According to r²SCAN, a Ga atom (bonded to 4 O and 1 H; to 4 O without the defect; 1.79 Å from the defect) at an O vacancy holding two H (charge 0; as two H on metals; the missing O was bonded to 2 In and 2 Zn; nearest metals Zn at 1.8 Å, Zn at 2.0 Å, In at 2.2 Å, Ga at 3.4 Å and Ga at 3.5 Å) in non-crystalline InGaZnO₄ formed by cooling at 270 kelvin per picosecond (remark: not checked against measurements; a learned potential made the glass; includes a lasting rearrangement of the glass; with the core hole its sign may differ) has an initial-state Ga 1s core-level binding energy shift relative to the Ga average in the defect-free film of 0.01 eV and an initial-state chemical shift of the Ga 1s XPS binding energy from the same atom's defect-free value of -0.26 eV.
According to r²SCAN, a Ga atom (bonded to 4 O; 3.53 Å from the defect) at an O vacancy (charge +2; the missing O was bonded to 2 Ga and 2 Zn; nearest metals Ga at 1.8 Å, Zn at 2.3 Å, Zn at 2.6 Å, Ga at 2.6 Å and Zn at 3.0 Å) in amorphous oxide of Ga and Zn in the atomic ratio 2:1 (remark: not checked against measurements; a learned potential made the glass; includes a lasting rearrangement of the glass; without the cell's charged background, about 0.2 eV higher per unit of positive charge; with the core hole its sign may differ) has an initial-state Ga 1s core-level binding energy shift relative to the Ga average in the defect-free film of 0.08 eV and an initial-state chemical shift of the Ga 1s XPS binding energy from the same atom's defect-free value of -0.05 eV.